At the r²SCAN on r²SCAN+rVV10 geometries level, the reaction La-O + H2 → La-H + H-O of one molecule with one La-O bond in La₂Si₂O₇ with an amorphous structure (one typical site with d(La–O) = 2.43 Å, CN(attacked La) = 8 O, CN(leaving O) = 1 Si + 2 La, angles at O = 108° and 157° to this bond) (remark: barely checked against measurements; a learned potential made the glass; other bonds change too; probably about 0.2 eV too low, to judge by coupled cluster on molecules; the search is unsure in glasses with a metal; the attacked bond doesn't fully break) shows a transition-state energy (relative to the free gas and the empty glass) of 1.84 eV.